Simulation summary

ordered Mg$_{0.75}$Zn$_{0.25}$SiO$_{3}$ [C2, no. 5] | r2SCAN+D3(BJ)-ATM | E$_{form}$ -2.9 eV atom⁻¹
ordered Sn$_{3}$Si$_{6.5}$Ge$_{10.5}$Al [Cm, no. 8], closely spaced impurity pair | DFT (LDA) (remark: doubtful: it includes the strain energy of another functional's geometry) | pair interaction energy (negative = attractive) 0.335 eV
HfNbSe$_{4}$, 2D slab | DFT-PBEsol (remark: doubtful) | density of electronic states g(E) within roughly 0.4 eV on either side of the Fermi level 0.447 states/eV per atom
Au [Fm$\bar{3}$m, no. 225] | revPBE+D3(BJ) (remark: doubtful) | density of electronic states g(E) within roughly 0.4 eV on either side of the Fermi level 0.258 states/eV per atom